First-principles data

We ran r²SCAN+rVV10 on SrAl4O7 [C2/c] and found that its shear modulus is 52 GPa and its Young's modulus is 136 GPa. When the (010) facet of CsBiHgTe₃ [Cmcm] is calculated with r²SCAN+rVV10 (remark: may be polar), the specific surface energy is 0.54 J/m². We ran DFT (r2SCAN) on Li₂Sr₂Ni₁₅ [R3̄m] and found that its crystal density is 7.22 g/cc, its ΔE vs. competing phases is 6 meV per atom, its cohesive energy (E_coh) is 4.02 eV per atom and its N(EF) is 0.89 per eV per atom. When Cu₁₅Zn₄In [P4/mmm] is calculated with DFT (r2SCAN), the formation energy is -0.05 eV per atom.